Simulation summary

compound  system  method  remark  ⁷¹Ga C_Q [MHz]  asymmetry parameter of the nuclear quadrupole interaction
a-InGaZnO<sub>4</sub> at a low density of 4.75 g/cm³  Ga atom (neighbours O at 1.82, 1.84 and 1.88 Å; H at 1.73 Å; nearest metal Zn at 2.96 Å; 1.7 Å from the defect) at an O vacancy holding one H (charge +1; as H on metal; the missing O was bonded to 2 Ga and 1 Zn; nearest metals Ga at 1.7 Å, Ga at 1.9 Å, Zn at 2.3 Å, Ga at 3.6 Å and In at 3.8 Å)  r2SCAN  such values missed their lab check; a learned potential made the glass  21.4  0.37